Simulation summary

compound	symmetry	system	functional	lowest q = 0 optical phonon frequency ν_opt (minus sign if imaginary) [1/cm]	average lattice thermal conductivity at 300 K [W/mK]	mean phonon thermal conductivity κph at 300 K, excluding phonon-isotope scattering [W/mK]
FeSeS	#31	+0.75% shear strain between [010] and [001]	r2SCAN	165.0	25.32	28.08